RPBE predicts that Rh diffusing along the (10-11)[1-210] STGB of hcp Ru (remark: the same calculation in r2SCAN missed its lab check) has a segregation energy from its most stable site in bulk Ru (negative if bound) of -0.03 eV.
PBEsol gives H diffusion along the coincidence interface of Ru(0001) with TiN(001) (matched at 16:11 surface cells, rotated by 4.3°, TiN strained by 3.1% and -0.2%) (remark: the same calculation in r2SCAN missed its lab check; an idealized interface) a segregation energy from its most stable site in bulk Ru (negative if bound) of -0.14 eV.